aluminum niobate (space group C2/c, No. 15) / HSE12s / calculated width of the largest electronic gap close to E$_F$: 4.504 eV / calculated HOMO-LUMO gap: 4.504 eV
2H-tin disulfide (space group P$\bar{3}$m1, No. 164) / r2SCAN meta-GGA / calculated width of the largest electronic gap close to E$_F$: 1.757 eV / calculated HOMO-LUMO gap: 1.757 eV [observed: band gap 2.31 eV]
GaPOS3 (space group P1), Cl substituting for O, 25% Cl / HSE06 hybrid DFT / calculated width of the largest electronic gap close to E$_F$: 1.379 eV / calculated HOMO-LUMO gap: 1.379 eV / total spin moment per cell: 1 μB / maximum atom-resolved spin moment: 0.258 μB
Na3Sr3La3OF17 (space group P1) / PBEsol+D3(BJ) / calculated width of the largest electronic gap close to E$_F$: 4.574 eV / calculated HOMO-LUMO gap: 0.733 eV